With ωB97M(2)//PBE0-D3(BJ), we obtain for the gas-phase reaction HfBr4 + NH3 → HfBr3(NH2) + HBr (remark: not checked against measurements; the barrier from the reactants' complex may be much higher) a ΔH‡ (298 K), one step, relative to separated reactants of 79.6 kJ/mol.